Computed values

Task: estimate the r2SCAN+rVV10 result for a free-standing (101) film of 8 cation layers cut from polar orthorhombic (Pca21) HfO2 (polar axis c, at -1.5% biaxial strain, with 1 × (OH⁻ added on the positive face and H⁺ added on the negative face) per 35 Å² cell) (remark: not checked against measurements; sensitive to the arrangement of H; the k-mesh can miss a band edge).
Answer: IP of the P+ surface 6.17 eV, ionization potential (IP) of the negative polar face 6.05 eV, E_vac − E_CBM at the positive polar face 1.76 eV, electron affinity of the negative polar surface 1.64 eV and calculated band gap (counting any surface states) 4.4 eV

Task: estimate the r2SCAN+rVV10 result for a freestanding ZrO₂ membrane with (011) faces and 8 cation layers, derived from the monoclinic P21/c polymorph (with 1 HCl taken up on each face per 38 Å² cell) (remark: the same calculation in HSE06 missed its lab check; sensitive to the arrangement of H; the k-mesh can miss a band edge).
Answer: IP (bulk VBM, average of both sides) 8.00 eV

Task: estimate the one-shot HSE06 on r2SCAN+rVV10 orbitals and geometries result for a free-standing (112) film of 6 cation layers cut from anatase (I41/amd) TiO2 (with 1 HF taken up on each face per 29 Å² cell) (remark: not checked against measurements; sensitive to the arrangement of H; the k-mesh can miss a band edge).
Answer: two-surface average ionization energy (IE) 8.96 eV

Q: What does HSE06 on r2SCAN+rVV10 geometries give for a Pca2_1 Hf₀.₅Zr₀.₅O₂ (001) slab in vacuum (2 cation layers) (polar axis c, Hf and Zr in alternate planes, with 1 × (F⁻ added on the positive face and O replaced by F on the negative face) per 26 Å² cell) (remark: not checked against measurements; it may have no barrier to the lower form; only metastable; the k-mesh can miss a band edge)?
A: The IP of the P+ surface is 8.42 eV, the ionization potential (IP) of the negative polar face is 8.38 eV, the E_vac − E_CBM at the positive polar face is 3.09 eV, the electron affinity of the negative polar surface is 3.05 eV and the calculated band gap (counting any surface states) is 5.3 eV.

Task: estimate the one-shot HSE06 on r2SCAN+rVV10 orbitals and geometries result for an unsupported w-GaN(101̄0) film (P6_3mc, 6 cation layers) (2×1 cell, with 3 H2O taken up on each face per 33 Å² cell) (remark: not checked against measurements; some molecules are loosely bound and turn easily; sensitive to the arrangement of H; the k-mesh can miss a band edge).
Answer: two-surface average ionization energy (IE) 6.96 eV, electron affinity E_vac − EC (avg. of both sides) 3.49 eV and calculated band gap (counting any surface states) 3.5 eV

Q: What does r2SCAN+rVV10 give for a free-standing (-111) film of 6 cation layers cut from monoclinic (P21/c) HfO2 (bare, doped with 2 Sc for Hf and 1 O vacancy per 44 Å² cell, dopants in the outermost cation layer) (remark: not checked against measurements; the k-mesh can miss a band edge)?
A: The dopant-side surface ionization potential is 6.01 eV, the VBM depth below the far-side vacuum level is 6.84 eV, the electron affinity (E_vac − EC), near-dopant face is 1.89 eV, the depth of the conduction band minimum below the vacuum level of the far face is 2.73 eV and the calculated band gap (counting any surface states) is 4.1 eV.

Q: What does r2SCAN+rVV10 give for a free-standing rock-salt (Fm-3m) ZnO(110) slab with 7 cation layers (bare) (remark: the same calculation in HSE06 missed its lab check; it may have no barrier to the lower form; only metastable; the k-mesh can miss a band edge)?
A: The IP (bulk VBM, average of both sides) is 5.71 eV.

Task: estimate the HSE06 on r2SCAN+rVV10 geometries result for a free-standing (110) film of 3 cation layers cut from rock salt (Fm-3m) MgO (bare) (remark: not checked against measurements; the k-mesh can miss a band edge).
Answer: two-surface average ionization energy (IE) 5.24 eV, electron affinity E_vac − EC (avg. of both sides) 2.55 eV and calculated band gap (counting any surface states) 2.7 eV